Calculated properties

The (11-20) surface of PdAu2 (R-3m) (8.5 Å film) was studied in BEEF-vdW, where its density of states N(E) averaged over approximately EF ± 0.2 eV equals 0.514 states/eV per atom.